Computed values

With r2SCAN meta-GGA, we obtain for MgIr2 (P63/mmc) a mean energy of a set of vacancies of 1.57 eV.
Calculations on Mg4Te3S (Pmm2) with r2SCAN meta-GGA yield an energy of formation of -1.18 eV per atom.
Calculations on Bi4HfSi5O18 (Pm) with r2SCAN, harmonic yield a lowest optical phonon at Γ (negative if imaginary) by r2SCAN of -19 cm⁻¹, a highest phonon at Γ without the LO shift by r2SCAN of 1053 cm⁻¹, a lowest phonon among the waves that double the cell (negative if imaginary) by r2SCAN of -47 cm⁻¹, a most imaginary phonon (negative, or 0 if there is none) by r2SCAN of -47 cm⁻¹ and a top of the phonon spectrum by r2SCAN of 1096 cm⁻¹.
Calculations on Mn3O2F4 (P42/mnm) with r2SCAN+U yield a largest atomic moment of 4.25 μB, a magnetisation of 0.00 T and a lead of parallel spins over the best other order of -16 meV per magnetic atom.